RPBE//r²SCAN+rVV10 run on unpassivated Pt(111) surface, reaction O2 → O* + O* (dissociative adsorption), in-plane supercell area 1.07 nm² (remark: not checked against measurements; its electronic state is in doubt) finished: adsorption energy before reaction (negative if bound) = 0.11 eV, reaction energy (from the separated reactants to the product) = 0.02 eV, reaction energy (from the separated reactants to the product, at the best site found) = -1.21 eV
r²SCAN+rVV10 run on a-SiO2 slab with a surface OH concentration of 4.1 per nm², reaction (O)2ZrCl2* + H2O → (O)2ZrCl(OH)* + HCl (co-reactant's ligand exchange; following O-H* + ZrCl4 → O-ZrCl3* + HCl and then O-H* + O-ZrCl3* → (O)2ZrCl2* + HCl; the grafted Zr is bonded to two O and one OH of the surface), A_cell = 1.45 nm² (remark: one patch of a glass that a learned potential made) finished: zero-point correction to the activation barrier (from the adsorbed state) = -0.14 eV, zero-point correction to the transition-state energy (relative to the separated reactants) = -0.04 eV, zero-point correction to the reaction energy (from the separated reactants to the separated products) = -0.07 eV
rev-vdW-DF2 run on XeF2 on clean Pd(111), molecular adsorption, coverage 0.95 nm⁻² (remark: the same calculation in r2SCAN+rVV10 missed its lab check; at best metastable, as a reacted form is lower in r2SCAN+rVV10) finished: adsorption energy (negative if bound) = -0.43 eV
PBEsol on r²SCAN+rVV10 geometries run on short-circuited TiN(111)/wz-Al0.67Sc0.33N(0001)/TiN(111) heterostructure with each electrode terminated by its Ti plane, 8 cation planes thick, ordered alloy with zigzag chains of the rarer cation, rock-salt TiN strained to fit the film, single domain, with Si in place of all the outermost cations at its top interface, at the top electrode (remark: the same calculation in r2SCAN+rVV10 missed its lab check; the electrode is strained by up to 5.6%; an interface reacted; carriers spilled into the film in r2SCAN+rVV10, so barriers and fields reflect a pinned band edge, not the interface; includes any change in the interface's bonding) finished: change in the electron barrier on polarization switching (pointing away from the electrode minus toward it) = -2.04 eV
HSE06 run on cubic diamond (C), Be_{C}–v_{C} complex, charge -2, spin 1, about C3v symmetry, nucleus: C with 4 C at 1.52 to 1.56 Å, 1.52 Å from the atom with the most spin, mean of 3 alike finished: principal ¹³C hyperfine value (smallest in size) = -7.65 MHz, principal ¹³C hyperfine value (middle in size) = -9.29 MHz, principal ¹³C hyperfine value (largest in size) = -9.48 MHz, core-polarization part of the isotropic ¹³C hyperfine coupling = 1.09 MHz
DD-r²SCAN run on GaN, Be_{Ga}–v_{N} complex, spin-polarized, total moment 1 μB at charge state +1 and 0 μB at charge state 0 (remark: one charge is never the lowest (negative U)) finished: mass-weighted displacement ΔQ between the charge states (+1/0) = 3.62 amu^½ Å, largest displacement of an atom between the charge states (+1/0) = 0.24 Å
RPBE run on molybdenite (MoS2) (#194), Se_{S}–H_{i} complex, 2H polytype, at the measured lattice, charge 0, C1 symmetry, local vibrational mode: the highest of 3, mainly a stretch of S-H finished: harmonic wavenumber = 1937 cm-1
HSE06 run on ordered Ga0.125Al0.875N (#8), Li_{Ga}, chemically ordered alloy (remark: the host's gap may be too narrow) finished: transition level above valence band (+1/0) = 0.43 eV, transition level below conduction band (+1/0) = 4.80 eV, transition level above valence band (0/-1) = 1.03 eV, transition level below conduction band (0/-1) = 4.20 eV, transition level above valence band (-1/-2) = 1.78 eV, transition level below conduction band (-1/-2) = 3.45 eV
LAK on r²SCAN geometries run on amorphous In-Zn oxide (In:Zn = 1:2), Zn atom (bonded to 4 O at 1.98 to 2.02 Å), defect-free, quenched sample 3 (remark: such values missed their lab check; a learned potential made the glass) finished: quadrupole coupling C_Q of ⁶⁷Zn = 43.4 MHz
optB88-vdW//rev-vdW-DF2 run on reaction chd* → cyclo[CH2CHCHCHCHCH]* + H* on Ru(0001) precovered with 2.5 acac per nm², 1.59 nm² cell, acac: acetylacetonate, chd: 1,3-cyclohexadiene (remark: the same calculation in rev-vdW-DF2 missed its lab check on clean surfaces' barriers; any barrier to entering the layer is left out) finished: energy of the transition state relative to the gas-phase reactant = -1.38 eV
HSE06 on r²SCAN+rVV10 geometries run on wurtzite Al0.75Sc0.25N with compensating vacancies on 2.08% of the cation sites and compensating vacancies on 2.08% of the N sites, stress-free, one quasi-random Al35Sc12N47 cell, uniform polarization reversal through the layered hexagonal structure (remark: not checked against measurements) finished: switching barrier = 89.9 meV per formula unit
transition-state theory on HSE06-D3(BJ)//r²SCAN+rVV10 with a CCSD(T) cluster correction run on (000-1) face of 4H-SiC with a monolayer of F, one on each top C atom, etch step F(g) → F (on its neighbour Si), with the surface's C-Si parted (the first reaction of F• near the C-Si back bond of (*Si)3CF), 0.98 nm² slab cell (remark: this method missed its lab check on barriers; another bond may react more easily; on the hexagonally stacked one of this polytype's two terraces; semilocal DFT tends to lower or remove radicals' barriers) finished: log10 of the rate of crossing the barrier in s⁻¹ (from the gas at 1 Torr, per free site, 25 °C) = 0.6, log10 of the rate of crossing the barrier in s⁻¹ (from the gas at 1 Torr, per free site, 250 °C) = 2.2, log10 of the rate of crossing the barrier in s⁻¹ (from the gas at 1 Torr, per free site, 600 °C) = 3.1
r²SCAN+rVV10 run on SiH2(NEt2)2 adsorbed on W(110), with half a layer of O in threefold hollows (2×1), molecular adsorption, coverage 0.59 nm⁻² (remark: not checked against measurements; at best metastable, as a reacted form is lower in r2SCAN+rVV10) finished: adsorption energy (negative if bound) = -1.80 eV
PBE0-D3(BJ)/SMD//B3LYP-D4 run on aqueous reaction Hf(OSiH3)2(OH)-OSiH3 + H3PO4 (Hf–O cleavage, Hf silicate cluster model), plus 3 explicit H2O, etchant conc. 1 M, route beginning with attachment of the incoming group to the metal (remark: this method missed its lab check; the metal has fewer neighbors than in many solids, so may react far more easily than its film; the metal may hold too few waters; ωB97M-V's barriers on metals are below measured ones; forms with a further bridge, which can be much lower, were left out) finished: Gibbs energy barrier at 25 °C (largest rise from the reactants or any minimum reached first) = 61.4 kJ/mol, log10 of the Eyring rate per bond in s⁻¹ (25 °C, 1 mol/L of etchant) = 2.0
harmonic transition-state theory on r²SCAN+rVV10//rev-vdW-DF2 run on the reaction Si2H6* → 2 SiH3* on Si-terminated C54-TiSi2(111) precovered with 15.4 F per nm², 1.36 nm² cell (remark: the same calculation in rev-vdW-DF2 missed its lab check on clean surfaces' barriers; the surface itself rearranges; the layer rearranges into a lower form than its reference; it may split as it lands; the layer has a lower arrangement that the search missed; counts from the reactant's rearranged layer; the top may be too high, as its layer is in a higher form than the reactant's; may include a further rebuilding of the surface; only an estimate, as no saddle converged) finished: log10 of the forward rate constant in s⁻¹ (200 °C) = -19.8, log10 of the forward rate constant in s⁻¹ (300 °C) = -14.0, log10 of the forward rate constant in s⁻¹ (400 °C) = -10.0
r²SCAN+rVV10 run on AlN(10-10), with one NH2 on each top Al and one H on each top N, band of the wag of NH2 bonded to Al and Hf (mixed with the twist of NH2 bonded to Al and Hf; one mode per cell) at the reacting site after the step N-H* + HfCl4 → N-HfCl3* + HCl, 0.9 nm² cell (remark: not checked against measurements; noisy force constants; the product may have lower forms) finished: infrared intensity (per cell, field normal to the surface) = 44 km/mol
r2SCAN run on hydrogen interstitial defect in amorphous In-Ga-Mg oxide of metal composition In:Ga:Mg = 1:1:1, in charge state -1, bonded as H–O(Mg)2(In) with O–Mg 1.96, 2.11 Å and O–In 2.18 Å, next O 2.1 Å from H (remark: a learned potential made the glass; this method's wavenumbers just missed their lab check) finished: harmonic O-H stretch wavenumber = 3713 cm-1, O-H bond length = 0.966 Å, Bader charge of H = 0.58 e
HSE06 run on monoclinic HfO2 (#14), Ta_{Hf}–Zr_{Hf} complex, charge -1, spin 1, about C1 symmetry, nucleus: O with 2 Hf at 2.00 to 2.08 Å and 1 Ta at 2.12 Å, 2.12 Å from the atom with the most spin finished: principal ¹⁷O hyperfine value (smallest in size) = 0.06 MHz, principal ¹⁷O hyperfine value (middle in size) = 3.80 MHz, principal ¹⁷O hyperfine value (largest in size) = 6.62 MHz, core-polarization part of the isotropic ¹⁷O hyperfine coupling = 0.96 MHz
rev-vdW-DF2 run on Si2H6* → SiH3SiH2* + H* step on a CoSi(100) slab with Co/Si termination and 2.6 acac per nm² already adsorbed, 1.56 nm² cell, acac: acetylacetonate (remark: this method missed its lab check on clean surfaces' barriers; the clean surface's cell may differ in width) finished: energy of the transition state less that on the clean surface, both relative to the gas = 1.69 eV
HSE06 ΔSCF on r²SCAN+rVV10 geometries run on hydroxylated wurtzite ZnO(0001), with 5.6 bridging OH per nm², surface O atom (bonded to 2 H and Zn; donating an H bond to Cl, donating 2 H bonds to O; 0.6 Å above the adsorbate-free surface's top heavy atom) beside reacted Cl2 (split into Cl (on Zn) and Cl (on O and Zn)), coverage 0.92 per nm² (remark: its lab check passed, but had no case like this; the slab has an unscreened polarization field; the slab's own field lowers the top's lines by roughly 0.2 eV against the substrate's; other products may be lower) finished: core-level O 1s binding energy (from the vacuum level of the adsorbate-free surface, calibrated to one measured line) = 535.75 eV, core-level O 1s binding-energy shift (relative to the substrate's own line) = 2.63 eV
ωB97X-D3(BJ) run on the reactant complex of the gas-phase protolysis MoO2(NH2)Cl + NH3 → MoO2(NH2)2 + HCl, singlet finished: H-Cl distance (bond that the reaction forms) = 2.93 Å, H-Cl Mayer bond order (bond that the reaction forms) = 0.00
RPBE at r²SCAN's lattice run on MgO, B_{Mg}–Ga_{Mg} complex, charge +2, Cs symmetry, local vibrational mode: the 2nd highest of 4 (remark: its lab check passed, but had no case like this) finished: harmonic wavenumber = 1121 cm-1
PBEsol run on diffusion of In along the fcc Rh Σ5 (310)[001] symmetric tilt GB (remark: the same calculation in r2SCAN missed its lab check) finished: migration barrier of the pair of substitutional In and a vacancy on Rh sites (along [001]) = 1.72 eV, migration barrier of the pair of substitutional In and a vacancy on Rh sites (along [1-30]) = 1.65 eV
HSE06 ΔSCF on r²SCAN geometries run on a-InGaZnO (In:Ga:Zn = 2:3:1), In atom (with a share of the trapped electrons; neighbours O at 2.12, 2.19, 2.32 and 2.59 Å; nearest metal Ga at 2.76 Å; 2.91 Å from the defect) at interstitial H (charge -1; as a hydroxyl; nearest metals In at 2.6 Å, In at 2.7 Å, In at 2.7 Å, In at 2.8 Å and In at 2.9 Å) (remark: not checked against measurements; a learned potential made the glass; it may ionize in a larger cell; metals trap two of the electrons, and in HSE06 such forms are almost never as stable as charge +1; includes a lasting rearrangement of the glass; without the cell's charged background, about 0.2 eV higher per unit of positive charge) finished: core-level In 3d binding-energy shift (relative to its element's mean in the defect-free film) = -0.70 eV
B2GP-PLYP-D3(BJ)//ωB97X-D3(BJ) run on electron-impact ionization of the gaseous tetrahydrofuran adduct of Co(CO)(NO) with loss of neutral THF, giving Co(CO)(NO)⁺ and 2 electrons, thf: tetrahydrofuran (remark: not checked against measurements) finished: thermochemical threshold energy at 0 K = 7.76 eV
rev-vdW-DF2 run on reaction AlH2(iPr-amd)* → AlH(iPr-amd)* + H* on Al/Cu-terminated η2-CuAl(001) (axes b < c < a), iPr-amd: N,N'-diisopropylacetamidinate finished: Al-H distance in the transition state (breaking bond) = 3.08 Å, magnitude of the transition state's imaginary frequency (rigid slab) = 632 cm-1, net Bader charge on the adsorbate in the transition state = -0.98 e, zero-point correction to the forward barrier = -0.09 eV
optB88-vdW//rev-vdW-DF2 run on the reaction CH3CH2I* → CH3CHI* + H* on Mo(110) precovered with 1.7 PhEt per nm², 1.75 nm² cell, PhEt: ethylbenzene (remark: the same calculation in rev-vdW-DF2 missed its lab check on clean surfaces' barriers; an adsorbed state may be short-lived; the barrier may be far too high, as the path may not begin at the reactant's lowest pose; the layer rearranges into a higher form than its reference, and a lower one may exist; the search may have missed a lower arrangement of the layer; the path may rise further; only an estimate, as no saddle converged; further bonds break past the saddle; the top lies below the separated reactants or products) finished: reverse activation barrier from the separately adsorbed products = -1.22 eV
r2SCAN run on α-Ga2O3 (R-3c) with W on 3.12% of the Ga sites (1.3×10²¹ cm⁻³), periodic array of neutral dopants, at the undoped r2SCAN lattice, site symmetry 3 (remark: not checked against measurements) finished: mean linear lattice strain if the cell were freed = 0.311 %, lattice strain along c if the cell were freed = 0.227 %, lattice strain perpendicular to c if the cell were freed = 0.353 %, linear lattice strain per dopant density = 2.40 Å³, calculated change in the band gap from the dopants' lattice strain alone = -0.106 eV
HSE06 on r²SCAN+rVV10 geometries run on P42/nmc-phase ZrO2 (tetragonal), on a (011) polar-phase template at +3% epitaxial strain, each phase in its own minimum-energy orientation (remark: not checked against measurements; the tetragonal cell is distorted, and is tetragonal only on average) finished: highest filled level relative to the polar Pca21 film's (aligned at the anions) = -0.01 eV, lowest empty level relative to the polar Pca21 film's (aligned at the anions) = -0.05 eV
r²SCAN with semicore states run on amorphous In-Ga-Zn oxide (In:Ga:Zn = 1:3:6), O atom (bonded to 1 Ga and 2 Zn at 1.83 to 1.97 Å) (the higher in coupling of 2 such), defect-free, quenched sample 8 (remark: such values missed their lab check; a learned potential made the glass) finished: quadrupole coupling C_Q of ¹⁷O = 4.24 MHz
r2SCAN run on rocksalt ZrN, zirconium-vacancy-assisted migration of zirconium-site copper, path: the lowest for long-range travel (remark: not checked against measurements) finished: migration barrier = 3.09 eV, migration volume (positive if pressure raises the barrier) = 2.3 Å³, slope of the migration barrier with tensile biaxial strain in the (001) plane (minimum over orientations) = -95 meV/%, slope of the migration barrier with tensile biaxial strain in the (001) plane (maximum over orientations) = -34 meV/%, slope of the migration barrier with tensile strain under uniaxial stress along [100] (minimum over orientations) = -45 meV/%, slope of the migration barrier with tensile strain under uniaxial stress along [100] (maximum over orientations) = 5 meV/%
harmonic transition-state theory on RPBE//rev-vdW-DF2 run on the reaction Hf(N(CH3)2)2(NH3)(Cp)* → Hf(HN(CH3)2)(N(CH3)2)(NH2)(Cp)* on Hf/N-terminated HfN(100) (remark: a much lower path may exist; further bonds break past the saddle) finished: log10 of the forward rate constant in s⁻¹ (200 °C) = 2.4, log10 of the forward rate constant in s⁻¹ (300 °C) = 4.3, log10 of the forward rate constant in s⁻¹ (400 °C) = 5.6, log10 of the backward rate constant in s⁻¹ (300 °C) = -2.7